Calculated properties

Ge3MoO6 in #148 | r2SCAN+U | net magnetization 0.00 Bohr magnetons per atom
YPtCrO5 in #55 | r2SCAN+U | net magnetization 0.00 Bohr magnetons per atom
RbNaCoMnSe3 in P-1 | r²SCAN (remark: the magnetic order is undecided) | net magnetization 0.24 Bohr magnetons per atom
LaAgSb2O5 in Pca21 | r2SCAN+rVV10 | net magnetization 0.00 Bohr magnetons per atom
CoRu34O2 in P-3m1 | r²SCAN | net magnetization 0.00 Bohr magnetons per atom
Ba2Ir2S5 in #13 | r²SCAN | net magnetization 0.00 Bohr magnetons per atom
Cu2SiO5 in #129 | r²SCAN | net magnetization 0.00 Bohr magnetons per atom
Ag2MnCO2F5 in #2 | r2SCANh | net magnetization 0.00 Bohr magnetons per atom